Simulation summary

With r2SCAN on r2SCAN+rVV10 geometries, we obtain for a surface O atom (bonded to 2 Hf, and to Zr of the adsorbate; 1.4 Å below the adsorbate-free surface's top heavy atom) beside the adsorbed product of the step O-H* + Zr(NMe2)4 → O-Zr(NMe2)3* + HNMe2 on a-HfO2 functionalized with OH at 6.7 groups/nm² (coverage 0.84 per nm²) (remark: one small patch, and a learned potential made the glass; the product may have lower forms) an initial-state Bader charge of O (no core hole) of -1.31 e and a Bader charge of O with the core hole (hole charge included) of -0.80 e.